DFT results

When CrB₃ in R3̄m is calculated with r2SCAN, the D_calc is 4.450 g cm⁻³, the average nearest-neighbor distance ⟨dNN⟩ is 1.825 Å, the a is 5.120 Å, the c-axis lattice parameter is 8.325 Å and the mean Cr-site bond distance (CN = 12) is 2.200 Å.
When SrNiAuZn2 in Cmcm is calculated with PBEsol, the aggregate shear-wave velocity VS is 1.599 km s⁻¹ and the Debye temperature (elastic) is 201.8 K.